According to r2SCAN, LaAu2GaAl (space group I-4m2) has a nearest neighbours (Au–Al) of 2.59 Å, a nearest neighbours (Au–Ga) of 2.59 Å and a nearest neighbours (La–Au) of 3.37 Å.

At the r2SCAN+U level, Na2Ni3F8 (space group C2/m) shows a mean electron mass of 18.00 m_e.

According to r2SCAN, LaZn3P3 (space group P63/m) has a mean electron mass of 0.46 m_e.

According to r2SCAN, Y2Cu4SnGe3 (space group P-4m2) has a colour CIELAB (L*) of 78, a colour CIELAB (a*) of 0.00, a colour CIELAB (b*) of -2 and a colour CIELAB (C*) of 2.

At the r2SCAN level, Pt2Ge (space group Pnma) shows an absorption of a small sphere in water (400 to 700 nm) of 14 μm²/μm³ and an absorption of a small sphere in water (700 to 1350 nm) of 4.8 μm²/μm³.

At the r2SCAN level, SrRh2As2 (space group I4/mmm) shows a colour CIELAB (L*) of 71, a colour CIELAB (a*) of 0.00, a colour CIELAB (b*) of 4 and a colour CIELAB (C*) of 4.

According to r2SCAN, AgZn3Ga (space group Cmcm) has a states at the Fermi level per eV per atom of its element (Ag 4d) of 0.039, a states at the Fermi level per eV per atom of its element (Zn 3d) of 0.006, a states at the Fermi level per eV per atom of its element (Ga 4s) of 0.057 and a states at the Fermi level per eV per atom of its element (Ga 4p) of 0.33.

At the r2SCAN level, ZrCoRhAl (space group F-43m) shows an elastic constant (C11) of 264 GPa, an elastic constant (C12) of 127 GPa and an elastic constant (C44) of 92.9 GPa.